Computed values

monoclinic P21/c Hf₀.₅Zr₀.₅O₂ with 6.25% La substitution on the cation sublattice and, on the O sublattice, 1.56% charge-compensating plus 1.56% uncompensated vacancies, no applied stress, one SQS realization with cell contents Hf₁₅Zr₁₅La₂O₆₂ by r²SCAN+rVV10 -> effective coordination number of La 5.6, mean bond length of La 2.387 Å, effective coordination number of Hf 6.6, mean bond length of Hf 2.127 Å, effective coordination number of Zr 6.6, mean bond length of Zr 2.141 Å
antipolar orthorhombic (Pbca) Hf0.5Zr0.5O2 with La on 6.25% of the cation sites and compensating vacancies on 1.56% of the O sites, clamped to the polar phase's (111) plane at +2% biaxial strain, in its own lowest orientation, one quasi-random Hf15Zr15La2O63 cell by r²SCAN+rVV10 -> effective coordination number of La 6.7, mean bond length of La 2.418 Å, effective coordination number of Hf 6.7, mean bond length of Hf 2.145 Å, effective coordination number of Zr 6.6, mean bond length of Zr 2.156 Å